{"compound": "cubic triiron aluminide (Fe3Al)", "space_group": "No. 225", "system": "Co incorporated on the Al sublattice, 1 in 8", "method": "r2SCAN", "density of states N(E) averaged over approximately EF ± 0.4 eV [states/eV per atom]": 0.662, "electron spin polarization in an energy window around EF [%]": -49.93, "net spin magnetic moment per cell [Bohr magnetons]": 62.81, "highest spin magnetic moment among all atomic sites [Bohr magnetons]": 2.813}
{"compound": "monoclinic VZrTe4", "space_group": "No. 10", "system": "ultrathin sheet, 2 layers", "method": "r²SCAN+D3(BJ)", "work function [eV]": 5.25}
{"compound": "tetragonal Ni6Sb", "space_group": "No. 123", "system": "neutral Ni on the Sb site, 28-atom cell, Sb-rich", "method": "PBEsol", "ΔEf [eV]": 2.00}
{"compound": "orthorhombic In2AlCu9", "space_group": "No. 71", "method": "PBEsol", "atomic volume [Å³ per atom]": 13.1}
{"compound": "rhombohedral elemental iron (Fe)", "space_group": "No. 166", "system": "(0001) surface, 13.5 Å film", "method": "BEEF-vdW", "density of states N(E) averaged over approximately EF ± 0.2 eV [states/eV per atom]": 1.568}
{"compound": "monoclinic Co4Hf2ScSi4", "space_group": "No. 12", "system": "Nb incorporated on the Hf sublattice, 1 in 6", "method": "r2SCAN", "substitutional energy [eV]": 0.48}
{"compound": "Ga3Al2P3Sb2", "space_group": "R3m", "system": "S substituting for Sb (next to 4 Ga), 1 in 8", "method": "PET-OMat-S (machine-learned potential)", "substitutional energy [eV]": -0.80}
{"compound": "tetragonal SnPd5Y", "space_group": "No. 123", "system": "Sc incorporated on the Y sublattice, 12.5% Sc", "method": "r2SCAN", "lattice parameter a [Å]": 4.094, "c-axis length [Å]": 7.466, "average distance from the dopant site to its 12 nearest neighbors [Å]": 2.844, "lattice volume change on a per-atom basis [%]": -0.583}
{"compound": "tetragonal Ag2PtPdK10O4", "space_group": "No. 139", "method": "HSE06", "calculated band gap Eg [eV]": 0.71}
{"compound": "hexagonal SrBa2Cl6", "space_group": "No. 189", "system": "Se incorporated on the Cl sublattice (12-fold site), 1 in 36", "method": "HSE06", "calculated widest band gap in the vicinity of the Fermi level [eV]": 2.582, "calculated electronic gap between occupied and empty levels [eV]": 1.701, "net spin magnetic moment per cell [Bohr magnetons]": 1}
{"compound": "Ru2TiSi", "system": "(110) thin film, about 15 Å thick", "method": "PBEsol", "lattice parameter a [Å]": 4.198, "unit cell dimension b [Å]": 5.937, "mean NN distance [Å]": 2.535, "geometric thickness (center to center of the outermost atoms) [Å]": 12.72}
{"compound": "rhombohedral HgCaI2", "space_group": "No. 166", "method": "r2SCAN", "remark": "doubtful: it relaxed to a cell whose proportions differ from the given one's by over 8%", "atomic volume [Å³ per atom]": 43.4}
{"compound": "monoclinic lead hafnium oxide (PbHfO3)", "space_group": "No. 11", "system": "(010) surface, 5.1 Å film", "method": "HSEsol", "E_vac − E_CBM [eV]": 1.99}
{"compound": "rhombohedral CoV3Hf2", "space_group": "No. 166", "system": "neutral Co vacancy defect, 24-atom cell", "method": "BEEF-vdW", "remark": "doubtful: the average over energy may be far from the value at the Fermi level itself, and can even change the other way", "density of states N(E) averaged over approximately EF ± 0.4 eV [states/eV per atom]": 1.284}
{"compound": "tetragonal W8Ta", "space_group": "No. 139", "method": "EAM (force field)", "atomic volume [Å³ per atom]": 16.0}
{"compound": "cubic Pt2Sc2Se7", "space_group": "No. 227", "method": "vdW-DF", "remark": "doubtful: it includes the strain energy of another functional's geometry", "E_form [eV per atom]": -0.81}